[HSE06] K3Mg2Cl7 (space group #139): theoretical energy gap = 6.2 eV
[r²SCAN] BaRhP (space group #198): net spin moment = 0.0 μ_B/atom
[r²SCAN+rVV10] Hg6GeSe (space group #156): net spin moment = 0.0 μ_B/atom
[r²SCAN] YZr2 (space group #63): V/N = 26 Å³ per atom
[phonons alone in r²SCAN, at 300 K] Li2PtH2 (space group #71): electron MFP at 300 K from r²SCAN = 55.6 nm
[a learned potential, at 300 K with vibrations, on a structure that the potential relaxed and DFT didn't] SrRuPH (space group P4/nmm): V(300 K) from an ML potential including phonons = 17.08 Å³ per atom
[r²SCAN] BaBiI (space group #129): width of the transparency window above the lowest plasmon = 0.11 eV, width of the spectral range with hyperbolic behavior = 1.92 eV, chroma C* = 41, CIE 1976 lightness (L*) = 66, colour coordinate a* = 32, b* component in CIE L*a*b* color space = 25
[r²SCAN] ScAl3O3N2 (space group #160): ρ = 3.58 g/cm3, cohesive energy per atom = 6.32 eV/atom